gas-phase dissociation Ga(NEtMe)2⁺ → Ga(NEtMe) + NEtMe⁺ (rearranged) by ωB97M-V//ωB97X-D3(BJ) (remark: not checked against measurements) => dissociation energy at 0 K 0.33 eV